compound, space group, functional, result, expt.
C16H28N2O5, P1, r²SCAN+rVV10 shifted to the HSE06 gap, long-wavelength refractive index 1.60; optical permittivity ε_opt 2.58; real part of the complex refractive index at 589 nm 1.62; double refraction at long wavelengths 0.075; refractive-index anisotropy at 589 nm 0.084; νd 47, -
K2 Na2 S1 Se1, P4mm, r²SCAN+rVV10 shifted to the HSE06 gap, long-wavelength refractive index 1.88; optical permittivity ε_opt 3.55; real part of the complex refractive index at 589 nm 1.96; double refraction at long wavelengths 0.028; refractive-index anisotropy at 589 nm 0.032; νd 15, -
C12H12N4O3, P-1, r²SCAN+rVV10 shifted to the HSE06 gap, long-wavelength refractive index 1.89; optical permittivity ε_opt 3.58; real part of the complex refractive index at 589 nm 2.00; double refraction at long wavelengths 0.661; refractive-index anisotropy at 589 nm 0.842; νd 8.8, -
H7 N2 O5 P1 V1, P21, r²SCAN+U+rVV10 shifted to the HSE06 gap, long-wavelength refractive index 1.69; optical permittivity ε_opt 2.84; real part of the complex refractive index at 589 nm 1.71; double refraction at long wavelengths 0.121; refractive-index anisotropy at 589 nm 0.130; νd 50, -
Li1 O4 Rb1 Zn3, Cm, r²SCAN shifted to the HSE06 gap, long-wavelength refractive index 1.85; optical permittivity ε_opt 3.43; real part of the complex refractive index at 589 nm 1.90; double refraction at long wavelengths 0.039; refractive-index anisotropy at 589 nm 0.047; νd 23, -
C12H19BiCl2N2, P-1, r²SCAN shifted to the HSE06 gap with spin–orbit coupling, long-wavelength refractive index 1.78; optical permittivity ε_opt 3.17; real part of the complex refractive index at 589 nm 1.83; double refraction at long wavelengths 0.108; refractive-index anisotropy at 589 nm 0.122; νd 22, -
FrMgCoF6, Imma, r²SCAN+U shifted to the HSE06 gap, long-wavelength refractive index 1.55; optical permittivity ε_opt 2.39; real part of the complex refractive index at 589 nm 1.56; double refraction at long wavelengths 0.017; refractive-index anisotropy at 589 nm 0.020; νd 38, -
Br2 Cs1, I4/mmm, r²SCAN+rVV10 shifted to the HSE06 gap, long-wavelength refractive index 2.11; optical permittivity ε_opt 4.45; real part of the complex refractive index at 589 nm 2.56; double refraction at long wavelengths 1.199; refractive-index anisotropy at 589 nm 2.104; direct absorption onset at α = 1 μm⁻¹ 2.62 eV, -
C15H12N2O2S, P21, r²SCAN+rVV10 shifted to the HSE06 gap, long-wavelength refractive index 1.85; optical permittivity ε_opt 3.43; real part of the complex refractive index at 589 nm 1.92; double refraction at long wavelengths 0.283; refractive-index anisotropy at 589 nm 0.337; νd 16, -
zircon-type LuPO4, -, r²SCAN shifted to the HSE06 gap, long-wavelength refractive index 1.76; optical permittivity ε_opt 3.10; real part of the complex refractive index at 589 nm 1.78; double refraction at long wavelengths 0.066; refractive-index anisotropy at 589 nm 0.068; νd 75, "refractive index = 1.855 (at 589 nm, along c)"
C5H11Cl2NO2PtS, P1, r²SCAN+rVV10 shifted to the HSE06 gap, long-wavelength refractive index 1.79; optical permittivity ε_opt 3.21; real part of the complex refractive index at 589 nm 1.82; double refraction at long wavelengths 0.174; refractive-index anisotropy at 589 nm 0.192; νd 35, -
Cl8 Cs1 Hg2 V1, P-1, r²SCAN+rVV10 shifted to the HSE06 gap, long-wavelength refractive index 1.82; optical permittivity ε_opt 3.32; real part of the complex refractive index at 589 nm 1.86; double refraction at long wavelengths 0.121; refractive-index anisotropy at 589 nm 0.135; νd 27, -
Cs1 Ge1 O2 Rb1 S1, C2/m, r²SCAN shifted to the HSE06 gap, long-wavelength refractive index 1.77; optical permittivity ε_opt 3.12; real part of the complex refractive index at 589 nm 1.80; double refraction at long wavelengths 0.147; refractive-index anisotropy at 589 nm 0.166; νd 31, -
C4H16N10O6Se, P-1, r²SCAN+rVV10 shifted to the HSE06 gap, long-wavelength refractive index 1.65; optical permittivity ε_opt 2.72; real part of the complex refractive index at 589 nm 1.67; double refraction at long wavelengths 0.217; refractive-index anisotropy at 589 nm 0.232; νd 44, -
TlNdTe2, R-3m, r²SCAN+rVV10 shifted to the HSE06 gap, long-wavelength refractive index 2.99; optical permittivity ε_opt 8.96; real part of the complex refractive index at 589 nm 3.53; double refraction at long wavelengths 0.018; refractive-index anisotropy at 589 nm 0.016; direct absorption onset at α = 1 μm⁻¹ 2.20 eV, -
Ca2 Rb3 Se6 U1, C2/m, r²SCAN+rVV10 shifted to the HSE06 gap, long-wavelength refractive index 2.20; optical permittivity ε_opt 4.83; real part of the complex refractive index at 589 nm 2.36; double refraction at long wavelengths 0.078; refractive-index anisotropy at 589 nm 0.123; direct absorption onset at α = 1 μm⁻¹ 2.79 eV, -
Bi1 Ce1 K2 Se4, P2/m, r²SCAN+rVV10 shifted to the HSE06 gap, long-wavelength refractive index 2.34; optical permittivity ε_opt 5.47; real part of the complex refractive index at 589 nm 2.45; double refraction at long wavelengths 0.178; refractive-index anisotropy at 589 nm 0.221; direct absorption onset at α = 1 μm⁻¹ 4.09 eV, -
Al2 Br8 Ca1 Hg1, R-3, r²SCAN+rVV10 shifted to the HSE06 gap, long-wavelength refractive index 1.86; optical permittivity ε_opt 3.46; real part of the complex refractive index at 589 nm 1.90; double refraction at long wavelengths 0.016; refractive-index anisotropy at 589 nm 0.020; νd 27, -
calcium ferrite-type SrSc2O4, -, r²SCAN shifted to the HSE06 gap, long-wavelength refractive index 1.97; optical permittivity ε_opt 3.88; real part of the complex refractive index at 589 nm 2.01; double refraction at long wavelengths 0.046; refractive-index anisotropy at 589 nm 0.049; νd 41, -
Au1 Mg1 Rb1 S2, Cmme, r²SCAN+rVV10 shifted to the HSE06 gap, long-wavelength refractive index 2.19; optical permittivity ε_opt 4.80; real part of the complex refractive index at 589 nm 2.30; double refraction at long wavelengths 0.090; refractive-index anisotropy at 589 nm 0.107; νd 14, -
CuFeSe2, P-42m, r²SCAN shifted to the HSE06 gap, long-wavelength refractive index 3.25; optical permittivity ε_opt 10.6; real part of the complex refractive index at 589 nm 4.92; double refraction at long wavelengths 0.131; refractive-index anisotropy at 589 nm 0.399; direct absorption onset at α = 1 μm⁻¹ 1.66 eV, -
C10H16O2, Cc, r²SCAN+rVV10 shifted to the HSE06 gap, long-wavelength refractive index 1.62; optical permittivity ε_opt 2.62; real part of the complex refractive index at 589 nm 1.63; double refraction at long wavelengths 0.023; refractive-index anisotropy at 589 nm 0.024; νd 67, -
As1 Cs2 Li1 S4, Fddd, r²SCAN+rVV10 shifted to the HSE06 gap, long-wavelength refractive index 1.95; optical permittivity ε_opt 3.80; real part of the complex refractive index at 589 nm 2.01; double refraction at long wavelengths 0.035; refractive-index anisotropy at 589 nm 0.036; νd 21, -
Ba2 Cu3 F10, C2/m, r²SCAN shifted to the HSE06 gap, long-wavelength refractive index 1.59; optical permittivity ε_opt 2.53; real part of the complex refractive index at 589 nm 1.62; double refraction at long wavelengths 0.009; refractive-index anisotropy at 589 nm 0.017; νd 25, -